argutite (germanium dioxide) was studied in HSE06@PBE, where its calculated energy gap equals 2.96 eV. When it is measured, the optical gap is 5.35 eV (rutile, direct-allowed transition).
SeTe7W4 (P3m1) (+2% (0001) biaxial strain) was studied in HSE06@PBE, where its calculated energy gap equals 0.79 eV.